ordered AgAl0.5Ga0.5SeTe in No. 5; PET-OMat-S+D3(BJ) (machine-learned potential); energy relative to the composition-weighted average of AgAlSeTe and AgGaSeTe in their I212121 forms: 0.292 meV per atom
ZrSiS(100) surface in No. 129, 10.5 Å thin film; PBE; electron work function: 4.6 eV
FeCoSi4 in C2/m, (001) surface, 6.4 Å film; PBEsol (remark: doubtful); electron work function: 4.7 eV
LiAlS2 in No. 156, neutral Li_i, 36-atom supercell, referenced to the pure elements; revPBE+D3(BJ) (remark: doubtful: it includes the strain energy of another functional's geometry); ΔEf: -0.3 eV
ordered Nb0.75Ta0.25Al2 in No. 8; PBEsol; density of states within about 0.4 eV of the Fermi energy: 0.428 states/eV per atom
ScBiSb2Se3Te3 in Pm, sheet, 1 layer; PBE+D3(BJ) (remark: doubtful); ionization potential: 5.5 eV
TiVO4(100) surface in No. 65, 6.5 Å thin film; PET-OMat-S (machine-learned potential); surface energy γ: 0.2 J/m²
Hf2ZrTiS8 in C2/m, sheet, 2 layers; LDA; conduction band minimum below the vacuum level: 5.9 eV
IrPtGeSi in No. 26, neutral Ir_Si, simulation box of 32 atoms; PBE; density of states within about 0.4 eV of the Fermi energy: 0.364 states/eV per atom
RuIr(11-20) surface in No. 187, 4.1 Å thin film; PBE; density of states within about 0.2 eV of the Fermi energy: 1.678 states/eV per atom
ilmenite-type MgSiO3(0001) surface, 9.1 Å thin film; PBE; theoretical band gap: 4.0 eV; vs experiment: bulk MgSiO3 (enstatite, Pbca): band gap = 8.8 eV (300 K, normal-incidence specular reflectance)
HfZr3O8 in Amm2, Nb substituting for Zr (site 1 of 2), 1 in 6; mBJ; net magnetic moment of the simulation cell (spin only): 1 Bohr magnetons; maximum spin magnetic moment on a single atom: 0.903 Bohr magnetons
Ti2PbC MAX phase; PBE; density of states within about 0.4 eV of the Fermi energy: 0.537 states/eV per atom
YScInN3 in No. 107, neutral v_Sc, simulation box of 30 atoms; vdW-DF-cx (remark: doubtful: the moment doesn't fit the electron count, so bands are partly filled on this k-mesh); net magnetic moment of the simulation cell (spin only): 1.974 Bohr magnetons; maximum spin magnetic moment on a single atom: 0.264 Bohr magnetons
LaAsO3(001) surface in No. 11, 18.2 Å thin film; PBE; mean nearest-neighbour distance: 1.951 angstrom; film thickness (nucleus to nucleus): 16.56 angstrom; shortest interatomic distance: 1.780 angstrom
GaSn(100) surface in No. 119, 11.1 Å thin film; PBE; surface energy γ: 0.3 J/m²